DFT results

Formula	Symmetry	Case	Method	Remark	Configurational energy relative to the ordered P3̄m1 structure containing 25% unlike pairs [meV per atom]
orthorhombic NbMoN₂	Pnnm	-	PET-OMAD-S (machine-learned potential)	-	-28.07
Janus PtSSe	P3m1	P3m1 site ordering, fraction of unlike pairs = 50%	rev-vdW-DF2	doubtful: it includes the strain energy of another functional's geometry	-9.139